Calculated properties

Ni_Si substitutional defect at the (112) symmetric [1-10]-tilt grain boundary in C11b MoSi2, most energetically favourable site, 1 impurity atom per 0.82 nm² | r2SCAN meta-GGA | shortest Ni-Si distance from the solute: 2.16 Å | shortest Ni-Mo distance from the solute: 2.56 Å | Bader partial charge of the Ni impurity atom: -0.76 e | Hirshfeld magnetic moment of the nickel solute: 0.00 Bohr magnetons | volume of the Voronoi polyhedron around the Ni solute: 13.7 Å^3
Si0.5Ge0.5(100)-(2×1), with one H on each dimer atom, after adsorbing 2.4 HF per nm², 1.23 nm² cell | r2SCAN+rVV10 (remark: a rebuilt layer, which a real surface needn't reach; one random arrangement of the alloy) | back bonds broken per computational cell: 4